Simulation summary

The (100) surface of Y3CuO [Cmcm] (7.1 Å film) was studied in LDA, where its calculated E_g equals 0.0 eV. Within PBEsol, tetragonal HfPd₂In(110) surface [P4/mmm, tetragonal] (4.7 Å thin film) is found to have a surface energy per unit area of 1.2 J m-2. Within PBEsol, Zr replacing Nb (Zr_{Nb}) in tetragonal HfNbMn₂ [P4/mmm, tetragonal] (1 in every 8 substituted) is found to have a substitution energy of 0.4 eV. Within PBEsol, a neutral Cd-on-Mg antisite (site 4 of 4) in Mg5Cd3S8 [P-4] (32-atom cell, from the pure elements) is found to have a formation enthalpy of 1.6 eV.